amorphous InGaZnO4, O atom (bonded to 1 In and 2 Ga at 1.88 to 2.21 Å), defect-free, quenched sample 2 | r2SCAN with semicore states (remark: such values missed their lab check; a learned potential made the glass) | ¹⁷O quadrupole coupling constant (C_Q) 3.23 MHz